{"formula": "graphite(0001)", "case": "one impact of a neutral 30 eV Ar atom, incident along the normal, aimed at a point 0.1 Å from the highest C atom, on a line that passes 0.10 Å from C at the top and 1.36 Å from C at the top, slab at 0 K, depths below the host's highest atom, negative above it", "xc": "r2SCAN molecular dynamics", "remark": "one trajectory, not a mean", "PE gain (t = 67.8 fs) [eV]": 14.84, "PE gain (t = 83.1 fs) [eV]": 12.23, "PE gain (t = 95.7 fs) [eV]": 13.09, "PE gain (t = 108 fs) [eV]": 16.40, "PE gain (t = 149.4 fs) [eV]": 6.60}
{"formula": "gas-phase reaction SiMe3F → SiMe3 + F", "xc": "r2SCAN-D4//PBE0-D3(BJ)", "bond dissociation enthalpy (BDE) at 298 K [kJ mol⁻¹]": 651.3}
{"formula": "SiH2(NMe2)2 adsorbed on Si0.5Ge0.5(100)-(2×1), with one H on each dimer atom", "case": "molecularly adsorbed at 0.82 per nm²", "xc": "r2SCAN+rVV10", "remark": "one random arrangement of the alloy", "adsorption-induced deformation energy of the surface [eV]": 0.01, "molecular deformation energy on adsorption [eV]": 0.01, "E_int between the deformed adsorbate and surface [eV]": -0.53, "nonlocal vdW term of the adsorption energy [eV]": -0.40}
{"formula": "HBr adsorbed on θ-TaN(0001), with a full layer of NH in the places of the next N", "case": "coverage 1.12 per nm², intact", "xc": "vdW-DF2", "remark": "not checked against measurements; an idealized termination; at best metastable, as a reacted form is lower in r2SCAN+rVV10", "adsorbate binding energy E_b (more negative = stronger binding) [eV]": -0.27}